Q: What does ωB97X-D3(BJ) give for gaseous CdCl2⁺ (doublet, cation of: cadmium dichloride)?
A: The shortest Cd–Cl bond length (central atom to ligand) is 2.221 Å, the maximum Cd–Cl distance (central atom to ligand) is 2.475 Å and the bond angle ∠(Cl–Cd–Cl) is 180 degrees.